Simulation summary

* bare TiN(100) surface, reaction Ru(tmm)(CO)3 → Ru(tmm)(CO)2* + CO* (Ru(tmm)(CO)3 = tricarbonyl(trimethylenemethane)ruthenium) at a full inhibitor layer of 1-octanethiol (bound by OctSH → C8H17S* + ½ H2; 5.6 per nm²), less one molecule per cell,, simulation cell cross-section 1.78 nm²: r2SCAN+rVV10 (remark: not checked against measurements; a higher saddle may lie on the way; from a constrained structure, not a true saddle; its electronic state is in doubt; the reference layer relaxed to a lower form) transition-state energy relative to the adsorbed state 2.48 eV
* OH-terminated monoclinic HfO2(-111) (2.3 terminal and 2.3 bridging OH nm⁻²), reaction O-[C3H9Si]* + HfCl4 → O-HfCl3* + [C3H9Si]Cl at a full inhibitor layer of (dimethylamino)trimethylsilane (bound by SiMe3(NMe2) + H* → SiC3H9* + C2H7N; 3.1 per nm²), less one molecule per cell,, at a gas pressure of 10 Pa, in a 1.31 nm² simulation cell: transition-state theory on rev-vdW-DF2//r2SCAN+rVV10 (remark: not checked against measurements; the reference layer relaxed to a lower form; with estimated vibrations) log10 of the net rate per site in s⁻¹ at 150 °C, ignoring competing reactions -2.8, log10 of the net rate per site in s⁻¹ at 250 °C, ignoring competing reactions 0.2, log10 of the net rate per site in s⁻¹ at 350 °C, ignoring competing reactions 2.2